First-principles data

Compound & Symmetry & System & Method & Theoretical band-gap energy [eV] & observed \\
\hline
HgF2 & Fm-3m & - & LDA & 1.04 & - \\
rhombohedral potassium niobium oxide & R3m & biaxial ε$_{∥}$ = +1.6%, (0001) plane & HSE06@PBE & 4.39 & - \\
C$_{3}$GeSi$_{3}$Sn & P3m1 & biaxial ε$_{∥}$ = -1%, (0001) plane & LDA & 0.00 & - \\
O$_{5}$SbTa & I4mm & external pressure of 20 GPa & LDA & 0.92 & - \\
ordered WS$_{0.75}$Se$_{1.25}$ & P3m1 & biaxial ε$_{∥}$ = -2%, (0001) plane & LDA & 0.72 & - \\
AlInO$_{3}$ & R3c & biaxial ε$_{∥}$ = +3%, (11$\bar{2}$0) plane & HSE06 & 3.90 & - \\
NaCl (table salt) & - & +2% [001] uniaxial strain, lateral dimensions fixed & GW (G0W0@PBEsol) & 7.91 & unstrained NaCl (Fm-3m): band gap 9.1 eV \\
SrPbTi2O6 & P4/mmm & -2% biaxial strain in the (001) plane & HSE03 & 2.84 & Pb0.5Sr0.5TiO3 (alloy): optical gap 3.55 eV (film) \\
PtS$_{4}$Sn & P2/m & external pressure of 4 GPa & HSE06@PBE & 0.72 & - \\
Mo3InSe3 & P63/m & -3% uniaxial strain along [11-20] & LAK & 0.00 & unstrained Mo3InSe3 (P63/m): band gap 0 eV (a metal, no gap) \\
Pb$_{3}$S$_{2}$Te & I4/mmm & -1.5% [001] uniaxial strain, lateral dimensions fixed & r2SCAN+rVV10 & 0.38 & - \\
HfPtSi & F-43m & - & HSE06@PBE & 1.50 & - \\
CuPt-ordered Ga$_{0.5}$Al$_{0.5}$As & R3m & external pressure of 2 GPa & LDA & 1.01 & - \\
HfO$_{7}$Sr$_{3}$Ti & I4mm & biaxial ε$_{∥}$ = +2%, (110) plane & HSE06 & 3.28 & - \\
CuH (copper(I) hydride) & P6$_{3}$mc & under biaxial strain of +2% in the (10$\bar{1}$0) plane, other dimensions fixed & PBEsol & 0.48 & - \\
ordered W$_{0.75}$Mo$_{0.25}$ & P2/m & - & PBEsol & 0.00 & - \\